TaNb2C3 (tantalum niobium carbide) (space group P-3m1) | GGA-PBE | density of states within about 0.2 eV of the Fermi level: 0.343 states/eV per atom
TaNbSe8 (space group P422), (100) surface, 5.9 Å film | r²SCAN | density of states within about 0.2 eV of the Fermi level: 0.335 states/eV per atom
(001)-oriented C49 ZrSi2 surface, 3.7 Å thick film | GGA-PBEsol | density of states within about 0.2 eV of the Fermi level: 0.544 states/eV per atom
(0001)-oriented hcp Pd surface, 13.9 Å thick film | GGA-PBE | density of states within about 0.2 eV of the Fermi level: 2.401 states/eV per atom